## LaNiAl11 in C2/m
DFT-r2SCAN results
interband ε2 (0.5 eV): 168
interband ε2 (0.75 eV): 110
interband ε2 (1 eV): 82
interband ε2 (1.25 eV): 60
interband ε2 (1.5 eV): 43
interband ε2 (2 eV): 27

## Co₂FeSi in P4/mmm, #123
DFT-r2SCAN results
interband ε2 (3 eV): 16
interband ε2 (5 eV): 7.3

## Y₄CuIn in P2₁/m, #11
DFT-r2SCAN results
interband ε2 (3 eV): 9.3
interband ε2 (5 eV): 6.6

## LaCu₄Ag₈ in I4/mmm, #139
DFT-r2SCAN results
interband ε2 (0.5 eV): 132
interband ε2 (0.75 eV): 93
interband ε2 (1 eV): 55
interband ε2 (1.25 eV): 30
interband ε2 (1.5 eV): 18
interband ε2 (2 eV): 8.4

## HfNiCu₄ in F4̄3m, #216
DFT-r2SCAN results
interband ε2 (0.5 eV): 108
interband ε2 (0.75 eV): 66
interband ε2 (1 eV): 33
interband ε2 (1.25 eV): 12
interband ε2 (1.5 eV): 21
interband ε2 (2 eV): 33

## Sr₂PdAuP₂ in P6̄m2, #187
DFT-r2SCAN results
interband ε2 (3 eV): 6.9
interband ε2 (5 eV): 6.7

## Sr₃In₂Si₄ in C2/m, #12
DFT-r2SCAN results
interband ε2 (3 eV): 22
interband ε2 (5 eV): 6.4

## ScRh₂Sn₂ in Pmmn, #59
DFT-r2SCAN results
interband ε2 (0.5 eV): 26
interband ε2 (0.75 eV): 25
interband ε2 (1 eV): 26
interband ε2 (1.25 eV): 27
interband ε2 (1.5 eV): 23
interband ε2 (2 eV): 15